crystal; system; functional; remark; result
In-Ga-Zn oxide (amorphous, 5:1:6 metal atomic ratio); "H atom (neighbours Ga at 1.58 Å (which has 3 O); nearest O at 2.71 and 2.82 Å) at an O vacancy holding two H (charge +1; as one H on metal and a hydroxyl; the missing O was bonded to 2 In and 1 Ga; nearest metals Ga at 1.9 Å, In at 2.4 Å, In at 2.5 Å, Zn at 3.2 Å and Zn at 3.7 Å)"; r²SCAN; "a learned potential made the glass; this form is never the stable one in HSE06"; s-projected atomic spin population (PAW sphere) 0.009 electrons
Ga-Zn-O in the amorphous phase (Ga:Zn at. ratio 1:5); "O atom (neighbours Zn at 1.94 Å (which has 4 O), Zn at 1.97 Å (3 O), Zn at 2.04 Å (4 O), Zn at 2.06 Å (4 O); 3.19 Å from the defect) at an O vacancy holding one H (charge 0; as H on metal; the missing O was bonded to 4 Zn; nearest metals Zn at 1.9 Å, Zn at 1.9 Å, Zn at 1.9 Å, Zn at 2.7 Å and Zn at 2.9 Å)"; LAK on r2SCAN geometries; "a learned potential made the glass; it may ionize in a larger cell; this form is never the stable one in HSE06"; "s-projected atomic spin population (PAW sphere) 0.005 electrons; l = 1 projected spin population in the atom's PAW augmentation sphere 0.044 electrons"
amorphous InGaZnO4 of low density (5.53 g/cm³); "O atom (neighbours Ga at 1.81 Å (which has 4 O), Zn at 1.90 Å (4 O), Zn at 1.93 Å (4 O); 3.65 Å from the defect) at an O vacancy holding one H (charge 0; as H on metal; the missing O was bonded to 1 In, 2 Ga and 1 Zn; nearest metals Ga at 1.8 Å, In at 2.5 Å, Ga at 2.6 Å, Zn at 2.6 Å and Zn at 3.3 Å)"; r²SCAN; "a learned potential made the glass; it may ionize in a larger cell; this form is never the stable one in HSE06"; "s-projected atomic spin population (PAW sphere) 0.007 electrons; l = 1 projected spin population in the atom's PAW augmentation sphere 0.050 electrons"
In-Ga-Zn oxide (amorphous, 3:1:1 metal atomic ratio); "In atom (neighbours O at 2.04, 2.21, 2.21, 2.23 and 2.29 Å; H at 1.90 Å; nearest metal In at 3.02 Å; 1.9 Å from the defect) at an O vacancy holding one H (charge 0; as H on metal; the missing O was bonded to 3 In; nearest metals In at 1.9 Å, In at 2.1 Å, In at 2.5 Å, Zn at 2.6 Å and In at 3.6 Å)"; LAK on r2SCAN geometries; "a learned potential made the glass; this form is never the stable one in HSE06"; "s-projected atomic spin population (PAW sphere) 0.006 electrons; l = 1 projected spin population in the atom's PAW augmentation sphere 0.009 electrons; spin-up minus spin-down d occupation in the atom's PAW sphere 0.003 electrons"
amorphous Ga-Zn oxide (Ga:Zn = 1:1); "Zn atom (neighbours O at 1.91, 1.93, 1.96 and 2.00 Å; nearest metal Ga at 3.10 Å; 7.06 Å from the defect) at an O vacancy holding one H (charge 0; as H on metal; the missing O was bonded to 1 Ga and 3 Zn; nearest metals Zn at 1.7 Å, Zn at 2.0 Å, Ga at 2.2 Å, Zn at 2.3 Å and Ga at 3.3 Å)"; HSE06 on r2SCAN geometries; "a learned potential made the glass; this form is never the stable one in HSE06"; "s-projected atomic spin population (PAW sphere) 0.002 electrons; l = 1 projected spin population in the atom's PAW augmentation sphere 0.001 electrons; spin-up minus spin-down d occupation in the atom's PAW sphere 0.001 electrons"
amorphous In-Ga-Zn oxide (In:Ga:Zn = 1:3:2); "Ga atom (neighbours O at 1.84, 1.84 and 1.90 Å; H at 1.55 Å; nearest metal Ga at 2.81 Å; 1.55 Å from the defect) at an O vacancy holding one H (charge 0; as H on metal; the missing O was bonded to 3 Ga; nearest metals Ga at 1.7 Å, Ga at 2.0 Å, Ga at 2.1 Å, Ga at 3.4 Å and Ga at 3.6 Å)"; HSE06 on r2SCAN geometries; "a learned potential made the glass; this form is never the stable one in HSE06"; "s-projected atomic spin population (PAW sphere) 0.018 electrons; l = 1 projected spin population in the atom's PAW augmentation sphere 0.024 electrons; spin-up minus spin-down d occupation in the atom's PAW sphere 0.003 electrons"
a-Ga₂O₃; "O atom (neighbours Ga at 1.87 Å (which has 4 O), Ga at 1.94 Å (4 O), Ga at 2.22 Å (6 O); H at 1.86 Å; 1.86 Å from the defect) with the most spin in its sphere at interstitial H (charge 0; as H on metal; nearest metals Ga at 1.8 Å, Ga at 2.3 Å, Ga at 2.7 Å, Ga at 3.0 Å and Ga at 3.0 Å)"; LAK on r2SCAN geometries; "a learned potential made the glass; this form is never the stable one in HSE06"; "s-projected atomic spin population (PAW sphere) 0.013 electrons; l = 1 projected spin population in the atom's PAW augmentation sphere 0.329 electrons"
amorphous In-Ga-Zn oxide (In:Ga:Zn = 1:4:1); "O atom (neighbours Ga at 1.87 Å (which has 3 O), Zn at 2.14 Å (5 O), In at 2.21 Å (5 O), In at 2.32 Å (5 O); 2.86 Å from the defect) at an O vacancy (charge +1; the missing O was bonded to 2 Ga and 1 Zn; nearest metals Ga at 1.8 Å, Ga at 1.9 Å, Zn at 2.2 Å, Zn at 3.6 Å and Zn at 3.7 Å)"; LAK on r2SCAN geometries; "a learned potential made the glass; this form is never the stable one in HSE06"; "s-projected atomic spin population (PAW sphere) 0.004 electrons; l = 1 projected spin population in the atom's PAW augmentation sphere 0.057 electrons"